First-principles data

Sr2ZnSb2 in Cmc21; MACE-MPA-0 (machine-learned potential); mean atomic volume: 32.6 Å³ per atom
C10H10Br6IN2P in C2/m; HSE06+D3(BJ); computed direct gap E_g,dir: 1.603 eV